Calculated properties

GdLiS<sub>2</sub> (space group R-3m) was studied in B3LYP, where its net magnetic moment μ equals 1.75 μB per atom. Within DFT-PBEsol, Fe<sub>4</sub>NiPt (space group P2/m) is found to have a net magnetic moment μ of 1.85 μB per atom. Within HSE12, the (10-10) surface of MgFe2 (space group P63/mmc) (8.3 Å film) is found to have a net magnetic moment μ of 1.87 μB per atom. CrIr<sub>3</sub> (111) (space group Pm-3m) (6.5 Å slab) was studied in HISS (remark: doubtful), where its net magnetic moment μ equals 0.53 μB per atom.